Calculated properties

Calculations on a single Rh adatom on bare C54-TiSi2(001) with r²SCAN+rVV10 (remark: the thin slab distorts; the surface is metastable, as it has a lower form) yield a dTS(ad–Si), shortest, lowest-barrier hop of 2.17 Å, a height above the topmost atom of the clean surface at the saddle point of the lowest-barrier hop of 1.42 Å, a Bader partial charge at the lowest-barrier hop's transition state of -1.06 e and an absolute value of the Hirshfeld-projected spin moment on the adatom, easiest-hop TS of 0.00 μ_B.
Calculations on tricarbonyl(trimethylenemethane)ruthenium adsorbed on bare Ir(111) surface (1.02 nm² supercell) with transition-state theory on optB88-vdW//r²SCAN+rVV10 (remark: not checked against measurements; the adsorbed molecule has a nearly broken bond) yield an activation energy for molecular desorption from the Arrhenius equation at 250 °C of 2.92 eV, a log10 of the molecular desorption rate constant in s⁻¹ at 150 °C of -16.1, a log10 of the molecular desorption rate constant in s⁻¹ at 250 °C of -9.4, a log10 of the molecular desorption rate constant in s⁻¹ at 350 °C of -4.9 and a log10 of the molecular desorption rate constant in s⁻¹ at 450 °C of -1.7.
With r²SCAN, we obtain for an O atom (bonded to 2 In and 2 Zn; 3.43 Å from the defect) at interstitial H (charge +1; as a hydroxyl; nearest metals Ga at 2.4 Å, In at 2.6 Å, Ga at 2.8 Å, Ga at 2.9 Å and Zn at 3.0 Å) in am-InGaZnO4 (remark: such values missed their lab check; a learned potential made the glass; includes a lasting rearrangement of the glass) a ¹⁷O C_Q of 2.85 MHz and an asymmetry parameter η of the electric field gradient tensor of 0.27.
With r²SCAN+rVV10, we obtain for a surface Ti atom (bonded to 5 N, and to Cl of the adsorbate; 0.1 Å below the adsorbate-free surface's top heavy atom; one of 3 alike) beside reacted SiCl4 (split into Cl3Si (on Ti) and Cl (on Ti)) on bare, unpassivated (100) TiN (adsorbate coverage of 0.86 per nm²) (remark: other products may be lower) a length of the shortest titanium–nitrogen bond of 2.06 Å, a longest Ti-N bond distance of 2.13 Å and a Ti–Cl bond length to the adsorbate of 2.68 Å.